Calculations on TaGe2 in #180 with DFT (PBE) yield an average DOS within approximately ±0.2 eV of the Fermi level of 0.382 states/eV per atom. With PBE+D3(BJ), we obtain for neutral Pt_i in PtSSe in #164 (24-atom supercell) an average DOS within approximately ±0.4 eV of the Fermi level of 0.320 states/eV per atom. Calculations on the LaAgOS (100) surface in #129 (8.1 Å thick film) with PET-OMAD-S (machine-learned potential) yield a surface formation energy of 0.56 J/m2. With DFT (PBE), we obtain for a (110) film of InP (about 13 Å thick, with As for the outermost P) an ionisation energy of 4.95 eV. Calculations on antifluorite K2Se with DFT (PBEsol) yield a B0 of 18 GPa. Calculations on Ga5P2N2As in #8 with DFT (PBE) yield an average DOS within approximately ±0.4 eV of the Fermi level of 0.030 states/eV per atom and a formation energy referenced to the Cm phases of Ga5P4As and Ga5N4As of 78.95 meV atom⁻¹. With RPBE, we obtain for the (001) surface of rock-salt InN in Fm-3m (9.4 Å film) a work function Φ of 4.07 eV. Calculations on the TiPtSi2 (100) surface in #31 (8.0 Å thick film) with DFT (PBEsol) yield a work function Φ of 4.46 eV. Calculations on a 2D form of ZrSSe in #156 (1L) with HSE06@PBE yield a calculated E_gap of 1.62 eV. Experiment gives ZrSSe (P-3m1) a band gap of 1.46 eV (single crystal, n-type, approximate). With PBEsol+D3, we obtain for Ge3Si3N8 in P-6 a calculated widest band gap in the vicinity of the Fermi level of 3.228 eV and a calculated occupied-unoccupied gap of 3.228 eV. Calculations on neutral v_Si (site 2 of 5) in ordered Ge0.375Si0.625 in #8 (in the germanium-rich limit, using a cell of 32 atoms) with DFT (LDA) (remark: doubtful: it includes the strain energy of another functional's geometry) yield a defect formation energy of 3.55 eV. With DFT (PBE), we obtain for the PbSiGe2 (11-20) surface in #160 (6.3 Å thick film) a surface formation energy of 0.45 J/m2.